O interstitial near the amorphous ZrO₂/amorphous Al₂O₃ interface (host a-ZrO₂, depth from interface 1: 5.3 Å, bonded neighbors: 3 Zr at q = +2, 3 Zr at q = -2) was studied in TASK (remark: one site in one model; a metastable level in HSE06; its depth differs with its charge; the same calculation in HSE06 missed its lab check), where its transition level above valence band of amorphous ZrO2 (0/-1) equals 1.18 eV.
Within HSE06, O-deficient site (V_O) with 2 H added, close to the a-ZrO₂/a-SiO₂ interface (a-ZrO₂ side of interface 1, d = 0.3 Å) (remark: one site in one model; the passivant doesn't stay bonded at the defect; a nearby site is lower; a lower state of another sort isn't counted; an unsure charge correction; this method missed its lab check) is found to have a transition level above valence band of amorphous ZrO2 (+4/+2) of 2.69 eV.